Simulation summary

formula; space group; system; functional; remark; result
disilicon dinitride oxide; Cmc2₁; N(O), charge 0, spin 1/2, about Cs symmetry, nucleus: N with 3 Si at 1.72 Å, 2.65 Å from the atom with the most spin, mean of 2 alike; DD-PBE0 on HSE06 geometries; -; "¹⁴N Fermi contact hyperfine constant 8.74 MHz; axial part b of the ¹⁴N hyperfine interaction (A∥ = a_iso + 2b) 2.75 MHz; ¹⁴N nuclear quadrupole coupling constant -1.97 MHz; ∫(ρ↑ − ρ↓) dV over the atom's Voronoi cell 0.047 electrons"
amorphous InGaZnO4; -; "O atom (bonded to 1 In, 1 Ga and 1 Zn; 3.18 Å from the defect) at an O vacancy holding one H (charge -1; as H on metal; the missing O was bonded to 2 In, 1 Ga and 1 Zn; nearest metals In at 1.6 Å, In at 2.0 Å, Zn at 2.2 Å, Ga at 3.3 Å and Ga at 3.4 Å)"; HSE06 on r2SCAN geometries; "such values missed their lab check; a learned potential made the glass; metals trap two of the electrons, and in HSE06 such forms are almost never as stable as charge +1"; ¹⁷O C_Q 5.95 MHz
YGa6; P4/nbm; r2SCAN structure; r2SCAN + spin-orbit coupling; -; "ρ₀λ product along a (constant mean free path approximation) 20.7 ×10⁻¹⁶ Ω m²; ρ₀λ product along c (constant mean free path approximation) 52.4 ×10⁻¹⁶ Ω m²; ρλ product (constant mean free path, from the direction-averaged conductivity) 25.9 ×10⁻¹⁶ Ω m²"
C–Co pair (neutral atoms, isolated); -; different orbitals for different spins, lowest state found; scalar-relativistic r2SCAN; -; "net unpaired electron count at an internuclear distance of 0.1 Å 3; net unpaired electron count at an internuclear distance of 0.125 Å 3; net unpaired electron count at an internuclear distance of 0.15 Å 3; net unpaired electron count at an internuclear distance of 0.2 Å 3; net unpaired electron count at an internuclear distance of 0.25 Å 1; net unpaired electron count at an internuclear distance of 0.3 Å 1"
Gd,Ce-codoped polar orthorhombic (Pca2_1) Hf₀.₅Zr₀.₅O₂ with Gd on 12.5% and Ce on 6.25% of the cation sites and compensating vacancies on 3.12% of the O sites; -; stress-free, one Hf₁₃Zr₁₃Gd₄Ce₂O₆₂ SQS, most favourable unconstrained ferroelectric reversal path identified in a cell of 32 f.u.; r2SCAN+rVV10; "the polar phase is strongly distorted; a more distorted form of the stress-free polar phase is lower; 4f levels left out"; "transition-state cell volume normalized per cation site 35.12 Å³; calculated energy band gap (at the transition state) 2.39 eV"
o-hafnium oxide; Pca2₁; Ir(Hf); r2SCAN; -; "Bader charge of the Ir atom in charge state +3 2.33 e; Bader charge of the Ir atom in charge state +2 2.26 e; Bader charge of the Ir atom in charge state 0 1.78 e; Bader charge of the Ir atom in charge state -1 1.42 e; Bader charge of the Ir atom in charge state -3 0.57 e"
CH₃NC(CH₃)NC(a) → CH₂NC(CH₃)NC(a) + H(a) on the Ru(0001) facet; -; -; optB88-vdW//rev-vdW-DF2; not checked against measurements; energy change of the surface reaction, each species adsorbed on its own -0.26 eV
thermal ALD of PtSi on Si-terminated PtSi(011) (axes b < a < c) from Pt(PF3)4, then SiCl4, then H2; -; doses: 10 Pa for 2 s then 100 Pa for 10 s then 100 Pa for 10 s, with 5 s purges; a mean-field microkinetic model on optB88-vdW//rev-vdW-DF2 (worse than guessing on published processes); "this model missed its lab check; growth from the precursor alone may be false; saturation is unsure, as dense layers rebuild the surface; self-limited growth, off the film's composition, with solid Pt5P2 favoured; not yet steady"; "net Pt gain per ALD cycle at a substrate temperature of 200 °C 0.28 atoms/nm²; net Si gain per ALD cycle at a substrate temperature of 200 °C 0.00 atoms/nm²"